DFT results

| compound | symmetry | case | theory | remark | surface energy [J/m²] |
|---|---|---|---|---|---|
| Ti2Sn(11-21) surface | P-62m | - | r²SCAN | - | 1.34 |
| HfGe2 | Cmcm | (001) surface | r²SCAN | - | 1.15 |
| Li2PbGeS4(001) surface | I-42m | - | r2SCAN+rVV10 | - | 0.60 |
| Ba3SrMo4O16(1-11) surface | P1 | - | r²SCAN | - | 0.52 |
| Hf15WO32(1-10) surface | P1 | - | r²SCAN | - | 1.81 |
| TiW3(114) surface | Immm | - | r²SCAN | - | 3.42 |
| HfZr2C3(10-12) surface | P-3m1 | - | DFT-LDA | - | 2.01 |
| ThNiSn | F-43m | (100) surface, no spin | r2SCAN+rVV10 | may be polar | 1.54 |
| Hf7N8(11-1) surface | P-1 | - | r²SCAN | - | 1.82 |
| CuGeAsTe | Pmn21 | (111) surface | r²SCAN | perhaps lowered by a distortion | 0.49 |
| Sr2GeSe4 | P21/m | (010) surface | r2SCAN+rVV10 | - | 0.41 |
| YNiSb(331) surface | F-43m | non-spin-polarized | r2SCAN+rVV10 | may be polar | 1.73 |